{"formula": "complex between the products Si(OCH₃)₃(CH₂CHCH₃) and Si(OH)(OSiH₃)₃ of the gas-phase reaction of Si(OCH₃)₃(CH₂CH₂CH₃) with Si(O)(OSiH₃)₃", "case": "doublet; second reactant: a molecular model of a non-bridging oxygen, which is an Si-O radical; surface modeled: silica", "xc": "r2SCAN-D4//ωB97X-D3(BJ)", "remark": "not checked against measurements", "enthalpy at 298 K relative to the separated reactants [kJ/mol]": -166.6}